DD-PBE0 on HSE06 geometries predicts that the C–N complex (C_O–N_O) in m-zirconium(IV) oxide (charge 0, spin 1/2, on the O site with 4 Zr at a mean 2.21 Å and the O site with 3 Zr at a mean 2.09 Å, about C1 symmetry, nucleus: Zr with 6 O at 2.08 to 2.21 Å and 1 C at 2.46 Å, 3.04 Å from the atom with the most spin) (remark: this charge is never the stable one; the isotropic part lacks core polarization) has an axial ⁹¹Zr hyperfine coupling b (A∥ = a + 2b) of -10.2 MHz.